First-principles data

LiCuSbO4 in P2/c | r2SCAN+D4 | largest site-resolved magnetic moment: 0.65 μ_B | saturation magnetisation μ_0M_s: 0.00 T | energy by which FM order is favored over the best competing order: -10.5 meV per magnetic atom
IrGd in Cmcm, orthorhombic | DFT (r2SCAN) | formation energy from the elements: -0.74 eV/atom